Calculated properties

We ran ωB97M-V//r²SCAN+rVV10 on benzotriazole adsorbed on α-cristobalite SiO2(101) with 4.9 single silanols per nm² (non-dissociative adsorption, θ = 0.61 nm⁻²) (remark: the same calculation in r2SCAN+rVV10 missed its lab check) and found that its E_ad (negative values indicate attraction to the surface) is -1.08 eV.
We ran RPBE//rev-vdW-DF2 on Al(CH3CH(CH2)CH3)2I adsorbed on Al/Sc-terminated Al3Sc(111) (remark: the same calculation in rev-vdW-DF2 missed its lab check; an adsorbate has partly split; some starts fell apart, so it may be short-lived) and found that its adsorption energy, with more negative values meaning stronger binding is -0.34 eV and its energy of formation from Al(s), CH₄(g), HI(g) and H₂(g) is 5.00 eV.